MnPd3Ge2 (Pnma) by DFT-r2SCAN -> mass per unit volume 9.55 g/cm3, energy relative to the most stable decomposition products -6 meV/atom, atomisation energy per atom 4.35 eV/atom, total DOS at the Fermi energy 0.29 per eV per atom
WMo (Fd-3m) by DFT-r2SCAN -> mass per unit volume 14.72 g/cm3, energy relative to the most stable decomposition products 7 meV/atom, atomisation energy per atom 6.80 eV/atom, total DOS at the Fermi energy 0.51 per eV per atom
YTa2Os3 (P4/mmm) by DFT-r2SCAN -> mass per unit volume 16.18 g/cm3, energy relative to the most stable decomposition products -12 meV/atom, atomisation energy per atom 7.77 eV/atom, total DOS at the Fermi energy 0.27 per eV per atom
In2GeTe4 (I-4) by r2SCAN+rVV10 -> mass per unit volume 5.33 g/cm3, energy relative to the most stable decomposition products 111 meV/atom, atomisation energy per atom 2.98 eV/atom
AgBSe2 (Cc) by r2SCAN+rVV10 -> mass per unit volume 6.13 g/cm3, energy relative to the most stable decomposition products 45 meV/atom, atomisation energy per atom 3.85 eV/atom
ordered Sc0.25Al0.75N (Amm2) by DFT-r2SCAN -> mass per unit volume 3.31 g/cm3, energy relative to the most stable decomposition products 201 meV/atom, atomisation energy per atom 5.81 eV/atom
NdGaC (C2/m) by DFT-r2SCAN -> mass per unit volume 6.53 g/cm3, energy relative to the most stable decomposition products -4 meV/atom, total DOS at the Fermi energy 0.16 per eV per atom
BaInSn (P3m1) by DFT-r2SCAN -> mass per unit volume 5.77 g/cm3, energy relative to the most stable decomposition products 28 meV/atom, atomisation energy per atom 3.24 eV/atom, total DOS at the Fermi energy 0.42 per eV per atom
Hg4TeSeS2 (I-42m) by r2SCAN+rVV10 -> mass per unit volume 7.79 g/cm3, energy relative to the most stable decomposition products 45 meV/atom, atomisation energy per atom 1.97 eV/atom, total DOS at the Fermi energy 0.01 per eV per atom
SrRh2P2 (I4/mmm) by DFT-PBEsol -> mass per unit volume 6.62 g/cm3, energy relative to the most stable decomposition products 40 meV/atom, total DOS at the Fermi energy 0.54 per eV per atom
Mn2ScO6 (P42/mnm) by DFT-r2SCAN -> mass per unit volume 4.58 g/cm3, energy relative to the most stable decomposition products 155 meV/atom, atomisation energy per atom 5.33 eV/atom
Mg14CdZnO16 (P4/mmm) by DFT-r2SCAN -> mass per unit volume 4.17 g/cm3, energy relative to the most stable decomposition products 37 meV/atom, atomisation energy per atom 4.99 eV/atom
LaScSi3 (Cmcm) by DFT-r2SCAN -> mass per unit volume 4.40 g/cm3, energy relative to the most stable decomposition products 53 meV/atom, atomisation energy per atom 5.11 eV/atom, total DOS at the Fermi energy 0.40 per eV per atom
BiSb2Se4 (Cmcm) by r2SCAN+rVV10 -> mass per unit volume 6.66 g/cm3, energy relative to the most stable decomposition products 105 meV/atom, atomisation energy per atom 2.91 eV/atom, total DOS at the Fermi energy 0.44 per eV per atom
RbAgHfSe3 (Cmcm) by r2SCAN+rVV10 -> mass per unit volume 6.50 g/cm3, energy relative to the most stable decomposition products 48 meV/atom, atomisation energy per atom 4.33 eV/atom
AgCd2GaO4 (I-42m) by DFT-r2SCAN -> mass per unit volume 6.53 g/cm3, energy relative to the most stable decomposition products 81 meV/atom, atomisation energy per atom 3.64 eV/atom